Calculated properties

trigonal LiNbO3, substitutional bismuth on the niobium site, Δμ_i = 0 for all elements, relative to the elemental phases; rev-vdW-DF2 with HSE06 band edges (remark: not checked against measurements); formation energy with Fermi level in mid gap: 7.31 eV; most stable charge with Fermi level in mid gap: 0.00 e
Al7BN8 (Cm), silver in an interstitial position, ordered alloy, elemental reference states for all atomic chemical potentials; r²SCAN with HSE06 band edges (remark: a lower state may be missing; not checked against measurements); formation energy with Fermi level in mid gap: 4.75 eV; most stable charge with Fermi level in mid gap: 1 e
ordered Mg0.75Cd0.25Te (P-43m), substitutional indium on the cadmium site, ordered alloy, elemental reference states for all atomic chemical potentials; HSE (remark: not checked against measurements); formation energy with Fermi level in mid gap: 0.42 eV; most stable charge with Fermi level in mid gap: 1 e; formation energy with Fermi level at valence band top (charge +1): -0.95 eV; formation energy with Fermi level at valence band top (charge 0): 1.25 eV; formation energy with Fermi level at valence band top (charge -1): 3.52 eV
Ga3AlP4 (P-43m), interstitial Ti, an ordered alloy, with the pure elements as reservoirs; r²SCAN with HSE06 band edges (remark: a lower state may be missing; not checked against measurements); formation energy with Fermi level in mid gap: 1.61 eV; most stable charge with Fermi level in mid gap: 1 e